With HSE06 hybrid DFT, we obtain for TiNi2 [No. 227] a lowest ω_opt(Γ) (< 0 if imaginary) of -78.27 1/cm. Calculations on MgHfSb [No. 129] with r2SCAN meta-GGA yield a ρ(300 K) of 15.5 micro-ohm cm. Calculations on LiTaN2 [I-42d] with r2SCAN meta-GGA (remark: without LO-TO splitting) yield an ω_max(Γ) of 933 1/cm. Calculations on In3AlPSb3 [No. 156] (on the lattice of In3AlPAs3) with revTPSS yield a density of states within about 0.2 eV of the Fermi energy of 0.097 states/eV per atom.